C₁₂H₁₀CoN₆O₆ in P2₁/c by r²SCAN+rVV10 shifted to the HSE06 gap -> refractive index at 589 nm (along b) 1.62, refractive index at 589 nm (at 25° from a) 1.69, refractive index at 589 nm (at 15° from c) 1.87
C₁₁H₁₄N₂O₆S in P2₁ by r²SCAN+rVV10 -> electrons per atom (filled shells, N 2p) 4.0, band centre from the valence band top (filled shells, N 2p) -5.23 eV, electrons per atom (filled shells, S 3p) 1.5, band centre from the valence band top (filled shells, S 3p) -7.27 eV
TaCoGa2 in P4/mmm by r2SCAN -> nearest neighbours (Co–Ga) 2.47 Å, nearest neighbours (Ta–Ga) 2.83 Å
intermetallic V₃Rh₄Ga in P2₁ by r2SCAN -> electrons per atom (filled shells, V 3d) 3.8, band centre from the Fermi level (filled shells, V 3d) -2.39 eV, electrons per atom (filled shells, Rh 4d) 8.3, band centre from the Fermi level (filled shells, Rh 4d) -3.36 eV, electrons per atom (filled shells, Ga 4s) 1.2, band centre from the Fermi level (filled shells, Ga 4s) -7.73 eV
V₅B₂S in I4/mcm by r2SCAN -> absorption of a small sphere in water (400 to 700 nm) 12 μm²/μm³, absorption of a small sphere in water (700 to 1350 nm) 4.8 μm²/μm³
C₁₄H₁₃BrN₂PdS in P1̄ by r2SCAN -> r2SCAN gap without the coupling 1.61 eV
barium scandium iridium oxide Ba₄ScIr₃O₁₂ in R3̄m by r2SCAN -> electrons per atom (filled shells, Ba 5p) 5.9, band centre from the Fermi level (filled shells, Ba 5p) -12.09 eV, electrons per atom (filled shells, Sc 3d) 1.3, band centre from the Fermi level (filled shells, Sc 3d) -3.88 eV, electrons per atom (filled shells, Ir 5d) 6.6, band centre from the Fermi level (filled shells, Ir 5d) -4.23 eV
intermetallic Sc₃Mg₃In₂ in Pmmm by r2SCAN -> electrons per atom (filled shells, Sc 3d) 2.0, band centre from the Fermi level (filled shells, Sc 3d) -1.17 eV, electrons per atom (filled shells, In 5s) 1.4, band centre from the Fermi level (filled shells, In 5s) -5.74 eV, electrons per atom (filled shells, In 5p) 3.2, band centre from the Fermi level (filled shells, In 5p) -2.09 eV
scandium tantalum carbide ScTa₄C₅ in R3̄m by r2SCAN -> mean Bader basin volume (Sc) 8.9 Å³, mean Bader basin volume (Ta) 10.7 Å³, mean Bader basin volume (C) 12.3 Å³
intermetallic Tb₅Mg₂₄ in I4̄3m by r2SCAN -> mean Bader basin volume (Tb) 26.0 Å³, mean Bader basin volume (Mg) 21.1 Å³
Ca2AgSn3 in Cm by r2SCAN -> permittivity at 633 nm (ε1) 0.15, permittivity at 633 nm (ε2) 23
intermetallic CoIr₃ in Pmm2, Mössbauer hyperfine parameters of 193Ir by r2SCAN -> mean isomer shift against Ir metal 0.30 mm/s
Mn2ZnGa2 in C2/m by r2SCAN -> states at the Fermi level per eV per atom of its element (Mn 3d) 0.57, states at the Fermi level per eV per atom of its element (Zn 3d) 0.008, states at the Fermi level per eV per atom of its element (Ga 4s) 0.059, states at the Fermi level per eV per atom of its element (Ga 4p) 0.30
intermetallic Zr₄Pt in I4/m by r2SCAN -> states at the Fermi level 0.86 per eV per atom
Cs3NaNp2S6 in C2/m by r²SCAN+rVV10 -> mean Bader charge (Cs) 0.79 e, mean Bader charge (Na) 0.87 e, mean Bader charge (Np) 2.06 e, mean Bader charge (S) -1.22 e
silver nickel selenide AgNiSe₃ in C2/m by r2SCAN -> electrons per atom (filled shells, Ag 4d) 9.8, band centre from the Fermi level (filled shells, Ag 4d) -3.94 eV, electrons per atom (filled shells, Ni 3d) 8.6, band centre from the Fermi level (filled shells, Ni 3d) -2.36 eV, electrons per atom (filled shells, Se 4p) 4.4, band centre from the Fermi level (filled shells, Se 4p) -3.67 eV